- the reaction BN(C(CH3)(NCH3))(CH3)* → Me-amd* + B* on Cu(111), Me-amd: N,N'-dimethylacetamidinate: harmonic transition-state theory on optB88-vdW//rev-vdW-DF2 (remark: the same calculation in rev-vdW-DF2 missed its lab check on barriers) log10 of the forward rate constant in s⁻¹ (200 °C) -10.0, log10 of the forward rate constant in s⁻¹ (300 °C) -6.1, log10 of the forward rate constant in s⁻¹ (400 °C) -3.4, log10 of the backward rate constant in s⁻¹ (300 °C, per site at unit coverages) 10.2
- the reaction Ir(Cp)* + H* → Ir* + CpH* on Ir(211): harmonic transition-state theory on rev-vdW-DF2 (remark: this method missed its lab check on barriers; the saddle is mainly another motion than the bond's breaking) log10 of the forward rate constant in s⁻¹ (200 °C, per site at unit coverages) -4.6, log10 of the forward rate constant in s⁻¹ (300 °C, per site at unit coverages) -1.7, log10 of the forward rate constant in s⁻¹ (400 °C, per site at unit coverages) 0.4, log10 of the backward rate constant in s⁻¹ (300 °C, per site at unit coverages) 2.1
- the reaction HCHO* → CH2* + O* on Mo(321): harmonic transition-state theory on rev-vdW-DF2 (remark: this method missed its lab check on barriers) log10 of the forward rate constant in s⁻¹ (200 °C) 11.1, log10 of the forward rate constant in s⁻¹ (300 °C) 11.5, log10 of the forward rate constant in s⁻¹ (400 °C) 11.7, log10 of the backward rate constant in s⁻¹ (300 °C, per site at unit coverages) -1.1, log10 of the reaction probability per collision from the gas (300 °C) 0.0
- SiH2Br2* → SiH2Br* + Br* on the Si-terminated tetragonal WSi2(112) surface: harmonic transition-state theory on rev-vdW-DF2 (remark: this method missed its lab check on barriers) log10 of the forward rate constant in s⁻¹ (200 °C) 10.6, log10 of the forward rate constant in s⁻¹ (300 °C) 10.8, log10 of the forward rate constant in s⁻¹ (400 °C) 11.0, log10 of the backward rate constant in s⁻¹ (300 °C, per site at unit coverages) -1.2, log10 of the reaction probability per collision from the gas (300 °C) -1.8
- reaction Rh(EtCp)* → Rh(cyclo[C(CHCH3)CHCHCHCH])* + H* on Rh(111): harmonic transition-state theory on optB88-vdW//rev-vdW-DF2 (remark: the same calculation in rev-vdW-DF2 missed its lab check on barriers) log10 of the forward rate constant in s⁻¹ (200 °C) 4.3, log10 of the forward rate constant in s⁻¹ (300 °C) 5.7, log10 of the forward rate constant in s⁻¹ (400 °C) 6.8, log10 of the backward rate constant in s⁻¹ (300 °C, per site at unit coverages) 4.8
- Al(N(CH3)2)3F* → Al(N(CH3)2)3* + F* on the Al-terminated RuAl(100) surface: harmonic transition-state theory on r2SCAN+rVV10//rev-vdW-DF2 (remark: the same calculation in rev-vdW-DF2 missed its lab check on barriers) log10 of the forward rate constant in s⁻¹ (200 °C) 8.2, log10 of the forward rate constant in s⁻¹ (300 °C) 9.1, log10 of the forward rate constant in s⁻¹ (400 °C) 9.8, log10 of the backward rate constant in s⁻¹ (300 °C, per site at unit coverages) 10.4
- reaction Ti(N(CH3)2)3(Cp)* + H* → Ti(N(CH3)2)2(Cp)* + HN(CH3)2* on Al-terminated γ-TiAl(110): harmonic transition-state theory on r2SCAN+rVV10//rev-vdW-DF2 (remark: the same calculation in rev-vdW-DF2 missed its lab check on barriers; only an estimate, as no saddle converged; the slab's lower magnetic state isn't used) log10 of the forward rate constant in s⁻¹ (200 °C, per site at unit coverages) -2.2, log10 of the forward rate constant in s⁻¹ (300 °C, per site at unit coverages) 0.2, log10 of the forward rate constant in s⁻¹ (400 °C, per site at unit coverages) 2.0, log10 of the backward rate constant in s⁻¹ (300 °C, per site at unit coverages) -9.0
- the reaction Ta(NH3)Cl* → Ta(NH2)Cl* + H* on N-terminated ε-TaN(10-11): harmonic transition-state theory on r2SCAN+rVV10//rev-vdW-DF2 (remark: the same calculation in rev-vdW-DF2 missed its lab check on barriers) log10 of the forward rate constant in s⁻¹ (200 °C) 7.6, log10 of the forward rate constant in s⁻¹ (300 °C) 8.3, log10 of the forward rate constant in s⁻¹ (400 °C) 8.9, log10 of the backward rate constant in s⁻¹ (300 °C, per site at unit coverages) -6.1
- elementary step *SiH3Cl → *SiH2Cl + *H on tetragonal-phase MoSi2(110) with mixed Mo/Si termination: harmonic transition-state theory on RPBE//rev-vdW-DF2 (remark: it probably has a faster way to split) log10 of the forward rate constant in s⁻¹ (200 °C) 12.5, log10 of the forward rate constant in s⁻¹ (300 °C) 12.6, log10 of the forward rate constant in s⁻¹ (400 °C) 12.7, log10 of the backward rate constant in s⁻¹ (300 °C, per site at unit coverages) 11.8, log10 of the reaction probability per collision from the gas (300 °C) 0.0
- ligand-to-surface H transfer converting Ti(CH3CH(CH2)CH3)Cl3* to Ti(CH3C(CH2)CH3)Cl3* + H* on Al3Ti(110) (Al-terminated): harmonic transition-state theory on rev-vdW-DF2 (remark: this method missed its lab check on barriers; further bonds break past the saddle) log10 of the forward rate constant in s⁻¹ (200 °C) 6.2, log10 of the forward rate constant in s⁻¹ (300 °C) 7.4, log10 of the forward rate constant in s⁻¹ (400 °C) 8.3, log10 of the backward rate constant in s⁻¹ (300 °C, per site at unit coverages) 10.6
- decomposition of chemisorbed or physisorbed Ir(CH2CHCH2) to surface-bound Ir(CH2CHCH) and H on Al/Ir-terminated IrAl(110): harmonic transition-state theory on r2SCAN+rVV10//rev-vdW-DF2 (remark: the same calculation in rev-vdW-DF2 missed its lab check on barriers) log10 of the forward rate constant in s⁻¹ (200 °C) 6.2, log10 of the forward rate constant in s⁻¹ (300 °C) 7.3, log10 of the forward rate constant in s⁻¹ (400 °C) 8.1, log10 of the backward rate constant in s⁻¹ (300 °C, per site at unit coverages) 4.8
- the reaction SiH2* → SiH* + H* on Ru(10-15): harmonic transition-state theory on r2SCAN+rVV10//rev-vdW-DF2 (remark: the same calculation in rev-vdW-DF2 missed its lab check on barriers) log10 of the forward rate constant in s⁻¹ (200 °C) 12.5, log10 of the forward rate constant in s⁻¹ (300 °C) 12.6, log10 of the forward rate constant in s⁻¹ (400 °C) 12.7, log10 of the backward rate constant in s⁻¹ (300 °C, per site at unit coverages) 3.3
- reaction AlH3(N(CH3)3)* → AlH3* + N(CH3)3* on Al/Ni-terminated NiAl(110) precovered with 3.2 CH2CHCH2 per nm², simulation cell of 0.94 nm² in the surface plane: harmonic transition-state theory on r2SCAN+rVV10//rev-vdW-DF2 (remark: the same calculation in rev-vdW-DF2 missed its lab check on clean surfaces' barriers; only an estimate, as no saddle converged; may be too fast, as any rise to the separated fragments isn't counted) log10 of the forward rate constant in s⁻¹ (200 °C) 7.8, log10 of the forward rate constant in s⁻¹ (300 °C) 8.9, log10 of the forward rate constant in s⁻¹ (400 °C) 9.6, log10 of the reaction probability per collision from the gas (300 °C, if the layer doesn't block it) 0.0
- CHCHO* → C2H2* + O* on Ni(111): harmonic transition-state theory on optB88-vdW//rev-vdW-DF2 (remark: the same calculation in rev-vdW-DF2 missed its lab check on barriers) log10 of the forward rate constant in s⁻¹ (200 °C) 2.1, log10 of the forward rate constant in s⁻¹ (300 °C) 3.9, log10 of the forward rate constant in s⁻¹ (400 °C) 5.2, log10 of the backward rate constant in s⁻¹ (300 °C, per site at unit coverages) -1.6
- reaction Co(acac)3* → Co(acac)2* + acac* on Si-terminated CoSi2(111), acac: acetylacetonate: harmonic transition-state theory on optB88-vdW//rev-vdW-DF2 (remark: the same calculation in rev-vdW-DF2 missed its lab check on barriers; DFT didn't follow the whole path) log10 of the forward rate constant in s⁻¹ (200 °C) 7.6, log10 of the forward rate constant in s⁻¹ (300 °C) 8.8, log10 of the forward rate constant in s⁻¹ (400 °C) 9.6, log10 of the backward rate constant in s⁻¹ (300 °C, per site at unit coverages) -2.0, log10 of the reaction probability per collision from the gas (300 °C) -3.0
- MoO2I2* → MoOI2* + O* on the Si-terminated Mo3Si(110) surface: harmonic transition-state theory on r2SCAN+rVV10//rev-vdW-DF2 (remark: the same calculation in rev-vdW-DF2 missed its lab check on barriers; it probably has a faster way to split) log10 of the forward rate constant in s⁻¹ (200 °C) 5.0, log10 of the forward rate constant in s⁻¹ (300 °C) 6.4, log10 of the forward rate constant in s⁻¹ (400 °C) 7.5, log10 of the backward rate constant in s⁻¹ (300 °C, per site at unit coverages) 7.0, log10 of the reaction probability per collision from the gas (300 °C) 0.0